Computed values

At the ωB97M(2)//PBE0-D3(BJ) level, the gas-phase reaction AlCl2(SMe) → AlCl2 + SMe (remark: not checked against measurements) shows a DH_298 (bond dissociation enthalpy) of 366.9 kJ mol⁻¹. According to ωB97M-V//PBE0-D3(BJ), the gas-phase reaction BMe2(O2CH) → BHMe2 + CO2 (remark: not checked against measurements) has a ΔH^‡(298 K), single step of 143.7 kJ mol⁻¹, a one-step activation free energy at 298 K and 1 bar of 140 kJ mol⁻¹, a one-step activation free energy at 500 K and 1 bar of 138 kJ mol⁻¹ and a one-step activation free energy at 700 K and 1 bar of 136 kJ mol⁻¹. At the r²SCAN molecular dynamics level, the recoil ejection of O from the surface of bare α-Al2O3(1-102) (kick along the outward normal to the O atom, which has 3 O-Al bonds to the surface and is outermost, 1.22 nm² cell at 0 K, one trajectory after a recoil of 11.69 eV) shows a perpendicular kinetic energy E⊥ of O at 58.03 fs of 0.94 eV and a perpendicular kinetic energy E⊥ of O at 73.91 fs of 0.75 eV. According to r²SCAN+rVV10, the reaction O-H* + SiH3(NMe2) → O-SiH3* + HNMe2 (first ligand exchange) on amorphous SiO2 with 4.1 OH per nm² (1.45 nm² cell) (remark: this method missed its lab check on barriers; a lower path may exist; one patch of a glass that a learned potential made) has an activation barrier from the adsorbed state of 0.13 eV, an apparent barrier referenced to separated reactants of -0.69 eV, an activation energy of the reverse reaction starting from the adsorbed products of 0.55 eV and an overall energy barrier including desorption (largest rise from any state to a later one) of 0.66 eV. At the B3LYP-D4/C-PCM with no outer waters level, [WO₃F(OH)]2- in aqueous media (distorted trigonal bipyramidal, singlet) shows a maximum harmonic frequency ω_max of 3778 cm-1. According to ωB97M-V//ωB97X-D3(BJ), the gas-phase ion-pair formation e⁻ + SiMe2(OMe)2 → SiMe(OMe)2⁺ + CH3⁻ + e⁻ (remark: not checked against measurements) has a thermodynamic threshold energy at 0 K of 9.91 eV. According to scalar-relativistic PBE0, a pair of neutral K and Ti atoms in vacuum (lowest electronic state found, head-on collision, vs. center-of-mass energy) (remark: not checked against measurements) has a classical turning point at 1000 eV of 0.4788 angstrom and a classical turning point at 3000 eV of 0.3156 angstrom. At the PBEsol + Boltzmann transport with a constant relaxation time level, hexagonal WNiP₂ (#194) (geometry optimized at the r²SCAN level) (remark: the same calculation in r2SCAN missed its lab check on Hall coefficients for a constant mean free path) shows an ordinary RH at 295 K (H ∥ a, low-field limit, negative if electron-like) of 1.72 ×10⁻¹⁰ m³/C, an ordinary Hall coefficient R0 in the low-field limit (T = 295 K, H ∥ c, negative for electrons) of -7.67 ×10⁻¹⁰ m³/C and an orientationally averaged weak-field ordinary Hall coefficient at 295 K of -1.41 ×10⁻¹⁰ m³/C. At the ωB97X-D3(BJ) level, the reactant complex (RC) for the insertion reaction NbBr₅ + SiCl₂ → Nb(SiBrCl₂)Br₄ in the gas phase (singlet state) shows a S − S(separated reactants) at 298 K and 1 bar of -164.9 J/(mol K) and a net Hirshfeld charge on the first reactant moiety of -0.17 e. According to r²SCAN+rVV10, a wurtzite AlN(0001) capacitor with Zr-terminated ZrB₂(0001) electrodes under short-circuit boundary conditions (AlB₂-structure ZrB₂ strained onto a film of 8 cation planes, atomically abrupt contacts, single-domain state, plane numbering follows the polarization direction) (remark: not checked against measurements) has a layer-projected DOS at the Fermi energy, cation layer 1 of 0.0052 per eV per cation, a layer-projected DOS at the Fermi energy, cation layer 2 of 0.00032 per eV per cation, a layer-projected DOS at the Fermi energy, cation layer 3 of 4.6e-05 per eV per cation, a layer-projected DOS at the Fermi energy, cation layer 4 of 6.9e-06 per eV per cation, a layer-projected DOS at the Fermi energy, cation layer 5 of 2.9e-05 per eV per cation and a layer-projected DOS at the Fermi energy, cation layer 6 of 0.00026 per eV per cation. At the r²SCAN+rVV10 level, a free-standing (-101) film of 8 cation layers cut from monoclinic (P21/c) HfO2 (with 4 H2O taken up on each face per 35 Å² cell) (remark: not checked against measurements) shows an effective co-ordination number of cation layer 1, counting inwards from each face and averaging the two of 6.6, an effective co-ordination number of cation layer 2, counting inwards from each face and averaging the two of 6.8, an effective co-ordination number of cation layer 3, counting inwards from each face and averaging the two of 6.7 and an effective co-ordination number of cation layer 4, counting inwards from each face and averaging the two of 6.8. According to transition-state theory on rev-vdW-DF2//r²SCAN+rVV10, the reaction Hf(OtBu)4 → C16H35HfO4* + H* (by C-H scission; Hf(OtBu)4 = tetrakis(tert-butoxo)hafnium) at a full inhibitor layer of 3-hexyne (bound by hexyne → C6H9* + ½ H2; 2.7 per nm²) on bare Cu(111) (1.48 nm² cell, gas at 10 Pa) (remark: not checked against measurements; the inhibitors move aside, over an unknown barrier; with estimated vibrations) has an Arrhenius activation energy for reaction from the adsorbed state (250 °C) of 2.42 eV, a log10 of the first-order rate constant for reaction of the adsorbed species, in s⁻¹, at 250 °C of -11.7, a log10 of the back-reaction rate constant in s⁻¹ at 250 °C of 4.6 and a log10 of the reactive sticking coefficient at 250 °C of -25.0. At the r²SCAN+rVV10 level, monoclinic (P21/c) ZrO2 with La on 12.5% of the cation sites and compensating vacancies on 3.12% of the O sites (stress-free, one quasi-random Zr28La4O62 cell) shows a monoclinic angle of 98.3 deg and a cell volume per cation of 36.39 Å^3. At the optB88-vdW//r²SCAN+rVV10 level, an inhibitor layer of ethanethiol (bound by EtSH → C2H5S* + ½ H2) on W(110) (clean surface) (supercell area of 1.48 nm²) (remark: r2SCAN+rVV10 missed its lab check on layers' densities and losses; the full layer's count is a toss-up) shows a ΔE per molecule added, θ = 5.4 → 6.1 nm⁻² of -2.03 eV and a ΔE per molecule added, θ = 6.1 → 6.7 nm⁻² of -0.32 eV. At the HSE06 (relaxed in HSE06) level, amorphous gallium zinc oxide (1:2 Ga:Zn) with one O replaced by F (O site, first-shell Zn at 1.96, 1.97, 1.99 and 2.00 Å in the undefected cell) (remark: a learned potential made the glass; not checked against measurements; one site in one model) shows an Ec − ε(1-/1+) of -0.37 eV. According to r²SCAN+rVV10//rev-vdW-DF2, Al(CH₃)Br₂ on Al/Sc-terminated Al₃Sc(111) (remark: the same calculation in rev-vdW-DF2 missed its lab check on binding energies; some starts fell apart, so it may be short-lived) has a harmonic free energy of adsorption at 10 Pa and 200 °C of -0.67 eV, a harmonic free energy of adsorption at 10 Pa and 300 °C of -0.41 eV and a harmonic free energy of adsorption at 10 Pa and 400 °C of -0.16 eV. According to r²SCAN+rVV10, the reaction PH* → P* + H* (decomposition of an adsorbed fragment; the group's H moves to a surface Ge atom that is two bonds from its site) bridging the two atoms of one dimer (Ge and Ge) on otherwise clean Si(001)-2×1, with its top layer of Ge (2.36 nm² cell) has an E_ZPE(TS) − E_ZPE(initial state) of -0.09 eV and a ZPE contribution to the reaction energy ΔE of -0.02 eV. At the ωB97X-D3(BJ) level, gaseous SiCl2(NMe2)2⁻ (doublet, anion of: dichlorobis(dimethylamino)silane) (remark: the ion is at best metastable) shows a central atom–ligand distance d(Si–Cl) of 2.335 angstrom, a central atom–ligand distance d(Si–N) of 1.749 angstrom, a ∠Cl–Si–Cl of 154 deg, a minimum Cl-Si-N angle of 97 deg, a largest ∠Cl–Si–N of 99 deg and a ∠N–Si–N of 104 deg. At the r²SCAN level, an In atom (neighbours O at 2.05, 2.09, 2.13 and 2.29 Å; nearest metal Zn at 3.07 Å; 3.71 Å from the defect) with the most spin in its sphere at an O vacancy holding one H (charge 0; as H on metal; the missing O was bonded to 1 In, 1 Ga and 1 Zn; nearest metals Zn at 1.9 Å, In at 2.3 Å, Ga at 3.2 Å, In at 3.7 Å and In at 3.8 Å) in low-density a-InGaZnO₄ model with ρ = 5.24 g·cm⁻³ (remark: a learned potential made the glass; it may ionize in a larger cell; this form is never the stable one in HSE06) shows a s contribution to the local spin moment in the PAW sphere of 0.093 electrons, an atomic p spin population (PAW sphere) of 0.026 electrons and a local d spin magnetization in the PAW sphere of -0.001 electrons. At the HSE06+rVV10 on r²SCAN+rVV10 geometries level, lone palladium atom on a free-standing one-layer 1T-PtS₂ membrane with one missing S atom in the top face (remark: not checked against measurements) shows an Eb(top→bottom) through the sheet, referenced to the landing site of 3.96 eV and an energy barrier for penetration through the sheet from below, measured from the landing site of 2.22 eV. At the TASK on r²SCAN geometries level, GaN (P63mc) with Mg on 6.25% of the Ga sites (2.7×10²¹ cm⁻³) (periodic array of neutral dopants, at the undoped r2SCAN lattice, no spin-orbit coupling) (remark: not checked against measurements) shows an impurity potential seen by holes 0.17 eV from EV at a crystal momentum transfer of 0.61 Å⁻¹ (rms matrix element × V_cell) of 19 eV Å³. According to r²SCAN+rVV10, the reaction iPrOH → OiPr* + H* (by O-H scission; iPrOH = isopropanol) on Mo(110) (clean surface) (supercell area of 1.12 nm²) (remark: not checked against measurements) has a reaction energy from the separated reactants to the adsorbed products of -2.86 eV. At the r²SCAN+rVV10 level, monoclinic (P21/c) HfO2 with Sr on 3.12% of the cation sites and compensating vacancies on 1.56% of the O sites (clamped to the polar phase's (001) plane at +3% biaxial strain, in its own lowest orientation, one quasi-random Hf31SrO63 cell) shows a mean Born effective charge on Sr atoms of 2.67 e, a mean Born effective charge on Hf atoms of 5.10 e and a mean Born effective charge on O atoms of -2.55 e. According to LDA on r²SCAN+rVV10 geometries, a Pca2_1 Hf₀.₅Zr₀.₅O₂(001) ferroelectric capacitor with Cu(001) electrodes under short-circuit boundary conditions (8 cation planes in the ordered alloy film, lattice mismatch taken up by straining the fcc copper, sharp-interface monodomain model, polarization relative to the cubic fluorite parent) (remark: the same calculation in HSE06 missed its lab check) has a φBn at the interface where P points from the electrode into the film of 1.59 eV, an electron Schottky barrier height with polarization pointing toward the interface of 1.63 eV, a p-type SBH (polarization away from the interface) of 2.39 eV and a p-type Schottky barrier with polarisation pointing towards the interface of 2.35 eV. At the r²SCAN+rVV10 level, the reaction C6H6N* + H* → aniline at a full inhibitor layer of aniline (bound by aniline + OH* → C6H6N* + H2O; 4.2 per nm²) on Cu₂O(100) with 5.6×10¹⁴ cm⁻² bridging OH (copper native oxide model) (supercell area of 1.43 nm²) (remark: this method missed its lab check on layers' densities and losses) shows a ΔE_rxn to the adsorbed products of 1.37 eV, an E_rxn, separated final state of 3.20 eV and an energy required to desorb the gaseous product of 1.82 eV. According to GGA-PBEsol, the band of the bend of SiH bonded to three Si (2 modes per cell) at the reacting site after the step SiH2* → SiH* + H* (bridging neighbouring atoms of two dimers in one row (Si and Ge)) on otherwise bare Si(001)-2×1 (simulation cell of 2.4 nm²) (remark: not checked against measurements; the product may have lower forms; rough, from few k-points) has an integrated IR absorption intensity per cell, summed over both in-plane polarisations of 360 km/mol. At the r²SCAN+rVV10 level, a 2-atom copper cluster supported on monolayer PtSe₂ in the 1T phase (best structure from the search, no reaction with the substrate) (remark: this method missed its lab check) shows an Eb = [n E_adatom/slab − E_cluster/slab − (n − 1) E_slab]/n of 0.11 eV, a reaction energy for cluster(N) → cluster(N−1) + isolated adatom, all adsorbed of 0.22 eV, an energy per atom relative to the bulk metal of 1.89 eV and an energy released per atom on forming the adsorbed cluster from free gas-phase atoms (positive if exothermic) of 2.24 eV. According to r²SCAN, the Ge_N defect in wurtzite GaN (spin-polarized, total moment 0 μB at charge state +5 and 1 μB at charge state +4, not the lowest-energy structure but a metastable one at charge state +5) (remark: it has rearranged away from the named sites; the same atoms are lower as another defect; one charge is never the lowest (negative U); an unsure charge correction; one charge would lose its carrier to a band; such barriers missed their lab check, and real ones can be far lower) has an Eb,p (classical, CC diagram, q = +4 before capture) of 0.61 eV and a Marcus hole-capture barrier, q = +4 of 0.61 eV. According to HSE, O vacancy with added S near the amorphous Al₂O₃/amorphous InGaZnO₄ interface (5.1 Å into the a-Al₂O₃ from interface 1) (remark: one site in one model; a nearby site is lower; a lower state of another sort isn't counted; a lower structure may be missing; includes a wider rearrangement of the stack; not checked against measurements) has a passivation reaction energy (negative if exothermic) exchanging atoms with orthorhombic S8 (Fermi level at mid-gap of amorphous InGaZnO4) of 0.36 eV and a passivation energy by reaction with H₂S and release of H₂, negative if exothermic, Fermi level at midgap of amorphous InGaZnO₄ of 0.78 eV. According to PBE0-D3(BJ)/SMD//B3LYP-D4, the aqueous cleavage of the Si-N bond of Si(SiH3)(NH2)2-NHSiH3 (a cluster model of silicon-rich nitride) by HF with H3O⁺ (1 M pre-complexed etchant, +3 explicit H2O, associative route) (remark: this method missed its lab check) has a Gibbs free energy change from the separated reactants to the fourth intermediate (an adduct) at 25 °C of -108.9 kJ mol⁻¹, a ΔG of TS5 (Si–N cleavage) vs. separated reactants at 25 °C of -92.5 kJ mol⁻¹ and a Gibbs free energy change from the separated reactants to the product complex at 25 °C of -125.8 kJ mol⁻¹. At the r²SCAN ΔSCF level, an O atom (neighbours Ga at 1.87 Å (which has 5 O), Ga at 1.88 Å (4 O), Ga at 1.94 Å (5 O); 2.79 Å from the defect) at an O vacancy holding one H (charge +1; as H on metal; the missing O was bonded to 3 Ga; nearest metals Ga at 1.8 Å, Ga at 2.0 Å, Ga at 2.3 Å, Ga at 3.1 Å and Ga at 3.2 Å) in Ga₂O₃ in the amorphous phase (remark: not checked against measurements; a learned potential made the glass; without the cell's charged background, about 0.2 eV higher per unit of positive charge) shows an O 1s binding energy relative to the average for oxygen in the defect-free film of 0.50 eV. At the r²SCAN level, vacancy-compensated P42/nmc ZrO₂ with 12.5 cation% La and 3.12% of the O sites empty (dopants filling adjacent cation layers in sequence, layer normal along c of the polar phase) (no applied stress or strain, modeled with a Zr₂₈La₄O₆₂ cell) (remark: the same calculation in r2SCAN+rVV10 missed its lab check; the tetragonal cell is distorted, and is tetragonal only on average) shows a relative energy with respect to the monoclinic phase of -33.3 meV per formula unit.